Simulation summary

Compound  System  Method  Remark  Result
alpha-aluminum oxide  pair made of hafnium replacing aluminum and an aluminum vacancy, charge -3, spin 1/2, about C1 symmetry, nucleus: Hf with 6 O at 1.91 to 2.26 Å, part of the defect and with the most spin  r2SCAN on HSE06 geometries  hardly checked against measurements for such a metal; the orbital term is left out, and may be large; the isotropic part lacks core polarization  A_iso(¹⁷⁷Hf) -114 MHz; ¹⁷⁷Hf anisotropic hyperfine parameter b (A∥ = a + 2b) -17.2 MHz
thermal ALD of MoSi2 on Si-terminated hexagonal MoSi2(10-11) from Mo(C6H6)2, then SiH4, then H2  doses: 10 Pa for 2 s then 100 Pa for 10 s then 100 Pa for 10 s, with 5 s purges  a mean-field microkinetic model on optB88-vdW//rev-vdW-DF2 (worse than guessing on published processes)  this model missed its lab check; the model has no sink for the precursor's carbon, so any that stays limits growth; no growth of MoSi2, with solid SiC favoured; that may be false, as this functional puts deposition too far uphill  net Mo growth per cycle at 400 °C 0.073 atoms/nm²; net Si growth per cycle at 400 °C 0.15 atoms/nm²
fourth intermediate in the aqueous cleavage of the Si-O bond of SiF3-OSiH3 (a cluster model of SiO2) by H3PO4  2 further explicit waters, etchant at 1 mol/L, associative path; at this point: adduct  ωB97M-V/SMD//B3LYP-D4  -  Si–O(leaving group) Wiberg bond index 0.36; net atomic charge of the silicon centre from intrinsic atomic orbitals 1.95 e; intrinsic atomic orbital (IAO) charge of the departing oxygen -0.80 e
a-HfO2/a-Al2O3 interface with a nearby oxygen vacancy  site in the amorphous HfO2 film, 4.1 Å off interface 1, CN = 3 (Hf)  r2SCAN  one site in one model; not converged with the cell's size; a lower structure may be missing; the same calculation in HSE06 missed its lab check  effective correlation energy U_eff at charge state +1 0.26 eV